Interstitial vanadium in Si (charge +2, spin 3/2, about Td symmetry, nucleus: V with 10 Si at 2.47 to 2.76 Å, part of the defect and with the most spin) was studied in PBEsol on HSE06 geometries (remark: not checked against measurements), where its vanadium-51 quadrupolar coupling CQ equals 0.00 MHz.